Mg5GeBr12 (C2/m) by r²SCAN+rVV10 → Ge-site Vzz 0.54 ×10²¹ V/m², Ge-site field-gradient asymmetry parameter 0.00, absolute value of eQV_zz/h at the germanium nucleus 2.54 MHz, highest Ge NQR frequency 0.424 MHz
C₁₀H₈Br₄CdN₂ (P2₁/c) by r²SCAN+rVV10 → energy separation ΔE to the next valence band 0.00 eV
Ca₅Ga₂Sn (I4/mcm) by DFT-r2SCAN → per-atom electron population of the occupied Ga(4s) states 1.5, occupied Ga 4s band centre relative to EF -5.90 eV, per-atom electron population of the occupied Ga(4p) states 3.3, occupied Ga 4p band centre relative to EF -1.30 eV, per-atom electron population of the occupied Sn(5s) states 1.7, occupied Sn 5s band centre relative to EF -6.99 eV
NaGaNpO₅ (C2/c) by DFT-r2SCAN → density of states effective mass for electrons 4.3 mₑ, effective density of states at the conduction band edge at room temperature 2.2e+20 cm⁻³, energy offset of the next same-spin conduction band 0.00 eV, valence band DOS mass 47 mₑ, NV (300 K) 8e+21 cm⁻³, energy offset ΔE to the next same-spin valence band 0.00 eV
AgNb2F12 (P-1) by DFT-HSE06 → size of the largest magnetic moment inside any silver atomic sphere 0.67 Bohr magnetons
LiYW2O8 (P2/c) by DFT-r2SCAN → bulk modulus K 92 GPa
C₁₈H₁₂CrN₃O₂ (P1̄) by DFT-HSE06 → calculated Eg 2.56 eV
LiCdTeI (R3m) by r²SCAN+rVV10 shifted to the HSE06 gap → ordinary-ray index of refraction at a wavelength of 589 nm 2.54, refractive index along the c axis at 589 nm 2.24